[LAK] orthorhombic AlB2N3 (Fmm2): computed band gap Eg = 3.6 eV
[PBEsol] β-ThSi2: density of electronic states g(E) within roughly 0.2 eV on either side of the Fermi level = 0.521 states/eV per atom, average electron speed at the Fermi level = 5.961 10⁵ m/s, G_VRH = 52.27 GPa, Young's modulus E in the Hill approximation = 136.6 GPa, energy relative to the I41/amd phase = -8.42 meV/atom, VRH Poisson's ratio = 0.306
[vdW-DF-C09] Fe2Ni (P-3m1): net magnetic moment μ = 1.9 μB/atom
[PBEsol] tetragonal ScTiN2 (P4/mmm), pressure: 15 GPa: min. optical phonon freq. at Γ (imag. as negative) = 299.8 cm⁻¹
[optB88-vdW] WSe2, free-standing 2D crystal: computed Eg (direct) = 1.537 eV
[PBE] BN, free-standing 2D crystal, +2.4% equibiaxial in-plane strain: min. optical phonon freq. at Γ (imag. as negative) = 806.6 cm⁻¹
[PBE+D3(BJ)] LiTi3Se6 (P-3m1): average volume per atom = 19 A^3/atom
[PET-OMAD-S (machine-learned potential)] monoclinic ScInGaN3 (Cm): ΔEf = -0.8 eV atom⁻¹
[LDA] rhombohedral Hg2STe (R3m), +1.5% axial strain in the [11-20] direction: average volume per atom = 29 A^3/atom
[MS2] bcc Ti: density of electronic states g(E) within roughly 0.2 eV on either side of the Fermi level = 2.286 states/eV per atom, average electron speed at the Fermi level = 2.957 10⁵ m/s
[PBEsol] Ag2PdSn (Pmmn): average volume per atom = 17 A^3/atom
[SCAN] wurtzite GaAs: incompressibility = 75 GPa [observed: GaAs (zincblende, F-43m): bulk modulus 74.8 GPa]
[RPBE] orthorhombic Ba3Ti2PbO9 (Cmmm): electron effective mass m* = 0.44 m₀
[PBEsol] HfZr2NbO8 (I-42m): density ρ = 7.393 g cm⁻³, average distance from each atom to its closest neighbor = 2.040 Å, a = 5.048 Å, lattice constant c = 10.26 Å, mean Nb-site bond distance (CN = 4) = 1.983 Å
[PBEsol] cubic In2Hf2O7 (Fd-3m), pressure: 6 GPa: average volume per atom = 12 A^3/atom
[r2SCAN] rhombohedral Sn2SO3 (R-3m): electron effective mass m* = 0.30 m₀